DFT results

S substituting for Si at the coincidence interface of Pnma NiSi(010) with Ta-terminated WC-type TaN(0001), lowest-energy site, one solute atom per 1.42 nm², 5:19 surface unit cell match, twist angle 7.4°, TaN strain 3.5% and -3%
functional: r2SCAN meta-GGA
remark: an idealized interface, with no sites tried inside the TaN
smallest S-Ni spacing around the S solute: 2.18 Å
smallest S-Ta spacing around the S solute: 2.44 Å
smallest S-Si spacing around the S solute: 3.00 Å
q_Bader of the S solute: -1.02 e
Voronoi volume V_V of solute S: 12.8 Å³

(0001) surface of β-Si3N4 terminated by NH2 (6.0 nm⁻²) and NH (6.0 nm⁻²), etch step (*N)2(*NH)SiBr + HF(g) → (*N)2SiBrF···*NH2 (HF adding across the Si-N back bond (to *NH)), cell area 1.50 nm²
functional: RPBE//r2SCAN+rVV10
remark: not checked against measurements; other bonds change too; the product isn't quite the equation's
product energy relative to the separated reactants: -0.59 eV

gas-phase dissociative ionization e⁻ + NbMe3 → NbMe2⁺ + CH3 + 2 e⁻
functional: PBE0-D3(BJ)//ωB97X-D3(BJ)
remark: not checked against measurements
thermochemical threshold at 0 K: 9.38 eV

a-SiO2 with a surface OH coverage of 4.1 per nm², reaction O-H* + MoO2Cl2 → O-MoO2Cl* + HCl at a full inhibitor layer of butyltrihydroxysilane (bound by Si(nBu)(OH)3 + H* → SiC4H11O2* + H2O; 2.8 per nm²), 1.45 nm² supercell, gas pressure 10 Pa
functional: transition-state theory on ωB97M-V//r2SCAN+rVV10
remark: not checked against measurements; an unconfirmed saddle; one patch of a glass that a learned potential made; the separated products may be too high; the slab has a lower form; with estimated vibrations
log10 of the net rate per site in s⁻¹ at 250 °C, ignoring competing reactions: -3.5
log10 of the net rate per site in s⁻¹ at 400 °C, ignoring competing reactions: -2.9
log10 of the net rate per site in s⁻¹ at 550 °C, ignoring competing reactions: -2.5

single Cu adatom on a free-standing pristine 1T-HfS2 monolayer
functional: HSE06+rVV10 on r2SCAN+rVV10 geometries
remark: the same calculation in r2SCAN+rVV10 missed its lab check; may not be converged
transition-state energy for penetration relative to the free atom: 0.39 eV

amorphous Hf2Si2O5N2, reaction Si-N + HF → Si-F + H-N of one molecule with one Si-N bond, at one 1.7 Å bond picked as typical, with the attacked Si bonded to 2 O and 2 N, and the leaving N to 3 Si at angles of 122° and 123° to the bond
functional: transition-state theory on r2SCAN+rVV10
remark: not checked against measurements; a learned potential made the glass; other bonds change too; the search is unsure in glasses with a metal; the attacked bond doesn't fully break; a higher saddle may lie on the way; no tunnelling or back reaction
decadic logarithm of the rate in s⁻¹, normalised per bond, with the dissolved molecules in equilibrium with 1 bar of gas at 400 °C: -1.7
decadic logarithm of the rate in s⁻¹, normalised per bond, with the dissolved molecules in equilibrium with 1 bar of gas at 900 °C: 1.4

wurtzite ZnO co-doped with Na (4.17% of cation sites) and Sc (4.17% of cation sites), zero stress, one Zn44Na2Sc2O48 special quasirandom structure (SQS)
functional: DFT (PBEsol)
remark: not checked against measurements
ε_11^S (static, ⊥ c): 9.57
ε_∥(0) for E ∥ c at fixed strain: 10.76

stepped Rh(211) with one Rh atom at a depth of 4.5 Å replaced by W
functional: rev-vdW-DF2
remark: this method missed its lab check on pure metals
energy to replace one rhodium atom with tungsten using the elemental solids as reservoirs: -0.92 eV

WCl5* + Zn* → WCl4* + ZnCl* on W(110)
functional: optB88-vdW//rev-vdW-DF2
remark: this method puts whole depositions too far uphill
ΔE of reaction with adsorbates at infinite separation: -0.37 eV

amorphous InGaZnO4 surface at a coverage of 6.9 OH per nm², Cl atom (bonded to Ti; accepting an H bond from O; one of 3 alike) of intact adsorbed TiCl4, adsorbed at an areal density of 0.86/nm²
functional: r2SCAN ΔSCF on r2SCAN+rVV10 geometries
remark: its lab check passed, but had no case like this; one small patch, and a learned potential made the glass; the surface is metastable, as it has a lower form; a bond of the surface opens
BE(Cl 2p3/2) relative to E_vac of the surface prior to adsorption (single-line experimental calibration): 203.50 eV

an O vacancy with added S near the interface of amorphous Al2O3 on amorphous InGaZnO4, 0.2 Å into the amorphous InGaZnO4 from interface 1
functional: HISS
remark: one site in one model; the glass itself may hold the carrier; the same calculation in HSE06 missed its lab check
ε(+2/0) − E_VBM, a-InGaZnO4: 2.70 eV

*CHOH → *HCO + *H on the N/Ti-terminated TiN(100) facet
functional: harmonic transition-state theory on r2SCAN+rVV10//rev-vdW-DF2
remark: the same calculation in rev-vdW-DF2 missed its lab check on barriers
base-10 logarithm of the forward reaction rate constant in s⁻¹ at 200 °C: 8.6
base-10 logarithm of the forward reaction rate constant in s⁻¹ at 300 °C: 9.3
base-10 logarithm of the forward reaction rate constant in s⁻¹ at 400 °C: 9.8
log10 of the reverse rate coefficient in s⁻¹ per surface site at 300 °C, for unit coverages of the reacting species: 6.5

HF + GeF(GeH3)3 → GeF2(GeH3)2 + GeH4 (in water), un-ionized molecules at 1 M in pure water, without explicit solvation
functional: r2SCAN-D4/SMD//B3LYP-D4
remark: checked against only a few measurements; the continuum hydrates HF too weakly
free-energy change ΔG from reactants to products at 25 °C: -41.5 kJ mol⁻¹

dissociative (e,2e) reaction of gas-phase Re(O)H leading to neutral ReO and the H⁺ ion
functional: B2GP-PLYP-D3(BJ)//ωB97X-D3(BJ)
remark: not checked against measurements; a ground state's spin is unsure; lacks the spin-orbit correction
thermochemical threshold at 0 K: 16.68 eV

gaseous Nb(NH2), name: amidoniobium
functional: binary-encounter-Bethe (BEB) theory on Hartree-Fock orbitals with an ωB97M-V threshold
remark: not checked against measurements; Hartree-Fock's electronic state may differ from DFT's
total electron-impact ionization cross section at 50 eV: 9.04 Å²
total electron-impact ionization cross section at 70 eV: 9.08 Å²
total electron-impact ionization cross section at 100 eV: 8.55 Å²
total electron-impact ionization cross section at 200 eV: 6.58 Å²
total electron-impact ionization cross section at 500 eV: 3.80 Å²
total electron-impact ionization cross section at 1000 eV: 2.29 Å²

bond scission of adsorbed CH2CN that gives CHCN* and H* on cobalt (0001)
functional: r2SCAN+rVV10//rev-vdW-DF2
remark: not checked against measurements
ΔE of reaction with adsorbates at infinite separation: 0.02 eV

boron nitride [F-43m, #216], C interstitial, net charge +1, 1 unpaired e⁻, 1E20 defects/cc, free-carrier scattering omitted
functional: HSE06 (partly with r2SCAN force constants) + T-matrix and Boltzmann transport
remark: the same calculation in r2SCAN missed its lab check on dopants that give free carriers; the defect's scattering is probably a little low; leaves out scattering by the defect's spin or reorientation; from a small supercell, whose images affect the defect strongly
κ_lat at room temperature with defect-induced IFC changes alone (defect mass set to zero): 431 W/mK

an isolated pair of neutral Br and Kr atoms, lowest electronic state found, head-on collision, by centre-of-mass energy
functional: scalar-relativistic MP2
remark: not checked against measurements
r_min(E = 1 eV): 2.411 Å
r_min(E = 3 eV): 2.122 Å
r_min(E = 10 eV): 1.784 Å
r_min(E = 30 eV): 1.457 Å
r_min(E = 100 eV): 1.136 Å
r_min(E = 300 eV): 0.859 Å

SiH3F* ⟶ SiH3* + F* at the Si-terminated (011) facet of RhSi (MnP structure type, lattice constants b < a < c)
functional: r2SCAN+rVV10//rev-vdW-DF2
remark: not checked against measurements
ΔE of reaction with adsorbates at infinite separation: -0.96 eV

otherwise H-covered Si(001)-2×1, reaction BH3(g) → BH2* + H* (dissociative adsorption) at the two atoms of one dimer (bare Ge and bare Ge), 2.36 nm² cell
functional: ωB97M-V//r2SCAN+rVV10 with a CCSD(T) cluster correction
remark: not checked against measurements
energy of adsorption before reaction, with negative values for bound states: -1.54 eV
reaction energy from separated reactants to product: -1.69 eV

rutile germania, Si interstitial
functional: HSE06 hybrid DFT
remark: a lower state may be missing; the host's gap may be too narrow; this method missed its lab check
(2+/4+) transition level above the valence band: 2.85 eV
(2+/4+) transition level below the conduction band: 0.96 eV

amorphous In2O3, In atom (neighbours O at 2.06, 2.11, 2.15, 2.21, 2.21 and 2.57 Å; nearest metal In at 3.20 Å; 2.77 Å from the defect) at interstitial H (charge +1; as a hydroxyl; nearest metals In at 2.6 Å, In at 2.6 Å, In at 2.8 Å, In at 2.8 Å and In at 3.5 Å)
functional: LAK ΔSCF on r2SCAN geometries
remark: not checked against measurements; a learned potential made the glass; without the cell's charged background, about 0.2 eV higher per unit of positive charge
In 3d core-level binding energy shift relative to the In average in the defect-free film: 0.07 eV

one Bi atom adsorbed on the Ta-terminated side of a clean θ-TaN(0001) slab
functional: r2SCAN+rVV10
remark: this method missed its lab check on metal adatoms; the program warned about an electronic state; the slab's magnetism may be an artefact
E_ads (vs. isolated atom, negative = bound): -4.677 eV

hydrogenated amorphous silicon carbonitride (SiCN:H) with 39% H (modelled as Si36N22C28H54), reaction Si-H + H2O → Si-OH + H2 of one molecule with one Si-H bond, mean over 3 typical bonds
functional: r2SCAN on r2SCAN+rVV10 geometries
remark: barely checked against measurements; the glass is a bond-switching model; probably about 0.2 eV too low, to judge by coupled cluster on molecules
ΔE‡ (relative to the separated gas molecule and glass): 1.63 eV
energy barrier relative to the most stable pre-reaction complex at the bond: 1.95 eV